Calculated properties

free-standing rock-salt (Fm-3m) AlN(110) slab with 10 cation layers, (2×2) cell, 2 HF(ads)/46 Å² on each side by r2SCAN+rVV10 (remark: not checked against measurements) → mean d(M–F_2c) at the surface 1.86 Å, average Bader charge on surface F atoms bonded to 2 cations -0.89 e, mean d(M–N_4c) at the surface 1.88 Å, average Bader charge on surface N atoms bonded to 4 cations -2.36 e, ⟨dM–NH⟩ for surface μ_3-NH 1.94 Å, Bader group charge averaged over surface NH species with 3-fold cation coordination -1.60 e